DFT-PBE gives SnCoZr2Ge3 [Cmcm] a maximum local spin moment of 0.000 μB.